First-principles data

Q: What does r²SCAN+rVV10 give for a TbNiSb(110)/SnO2(110) stack?
A: The interface separation energy is 1.82 J/m², the shortest interfacial contact distance is 2.13 Å and the interface dipole is -1.99 eV.

Q: What does r²SCAN+rVV10 give for Cu(111) in contact with V-terminated V2AlC(0001) (211 MAX structure)?
A: The work of interfacial separation per unit area is 4.27 J/m², the metal–substrate work of adhesion Wa (not exceeding 2σ_metal) is 3.71 J/m², the contact angle is 0 ° and the interfacial distance is 2.18 Å.

Q: What does r²SCAN+rVV10 with HSE06 band edges give for Pd3Te2(010)/cubic La2O3(110) (remark: this method failed a lab check: a barrier's change between two metals on one substrate)?
A: The electron injection barrier is 2.46 eV and the hole injection barrier is 2.45 eV.

Task: estimate the r²SCAN+rVV10 with HSE06 band edges result for TmMg(100)/Ba2OTe(001) (remark: this method failed a lab check: a barrier's change between two metals on one substrate; 4f levels left out).
Answer: electron injection barrier -0.144 eV and hole injection barrier 2.56 eV